According to r2SCAN meta-GGA, ScVO3 (No. 73) has a cell volume per atom of 11 Å³ per atom.

At the HSE06 hybrid DFT level, CaTi(BO3)2 (No. 148) shows a κph at room temperature along the most thermally conductive direction, from the BTE at the HSE06 level of 9.92 W/m·K.

According to an independent-particle absorption spectrum (r2SCAN, shifted to HSE06's gap), CaSn2O3 (No. 62) has a calculated energy of the absorption threshold above the fundamental gap of 0.33 eV, an optical anisotropy Δn (589 nm) of 0.137 and a RI at 589 nm of 2.43.

According to DFT (PBEsol), Ga2Te3 (No. 9) has a calculated band-gap energy of 0.6 eV. Measurements on Ga2Te3 (sphalerite type, F-43m) find a band gap of 1.1 eV.

According to r2SCAN meta-GGA, La3InTe2 (Immm) has a calculated band-gap energy of 0.0 eV.

According to r2SCAN meta-GGA, Sc2Pt4Al3 (111) (No. 64) has a γ_surf of 1.7 J m-2.

At the r2SCAN meta-GGA level, NaSmSe2 (No. 166) shows a cell volume per atom of 27 Å³ per atom.

According to the Boltzmann equation for a metal (r2SCAN, scaled by Ziman's formula, with PBEsol's spin-orbit correction), Ta4MoC4 (No. 156) (spin-orbit: if heavy) has a phonon contribution to the resistivity at 77 K from Ziman's formula with the r2SCAN functional and any spin-orbit coupling (SOC) correction of 5.91 uOhm cm.

According to r2SCAN meta-GGA, Ni19Ge12 (C2) has a ratio of the second-largest to the largest principal plasma energy of 0.98, a solar absorptance αs (flat surface) of 42 %, a visible light transmittance of a film 10 nm thick of 35 %, a plasmonic figure of merit −ε′/ε″ at 633 nm of 0.32, a R at 633 nm of 55 % and a reflectivity difference ΔR between polarisations at λ = 633 nm of 5 points.

At the HSE06 hybrid DFT level, Ra3Cr2Se6 (No. 167) shows a calculated minimum direct band gap of 1.71 eV.

According to r2SCAN meta-GGA, KOsF6 (No. 148) has a shear modulus of elasticity of 12 GPa and an E-modulus of 30 GPa.

According to HSE06 hybrid DFT, Li7NbO6 (No. 146) has a calculated band-gap energy of 5.5 eV.